Formula, Symmetry, Theory, Result
AgPd(SO₄)₂, No. 12, r²SCAN, second-order elastic constant C46 -2.1 GPa
CaAg₄, No. 87, r²SCAN, second-order elastic constant C11 101 GPa; second-order elastic constant C12 58.3 GPa; second-order elastic constant C13 55.2 GPa; second-order elastic constant C33 62.5 GPa; second-order elastic constant C44 24.2 GPa; second-order elastic constant C66 27.2 GPa